Calculated properties

compound; system; theory; remark; (-1/-3) charge transition level above the VBM of In₀.₅Ga₀.₅As [eV]
indium vacancy (V_In) in the vicinity of the Al₂O₃/In₀.₅Ga₀.₅As(110) interface; 2.6 Å deep in In₀.₅Ga₀.₅As at the lower interface 2, In₀.₅Ga₀.₅As(110)/Al₂O₃, 4 As neighbours; TASK; "one site in one model; includes a wider rearrangement of the stack; the defect moves or rebonds away from this site; not converged with the cell's size; a charge may be bound only by the small cell; an unsure charge correction; the same calculation in HSE06 missed its lab check"; 0.82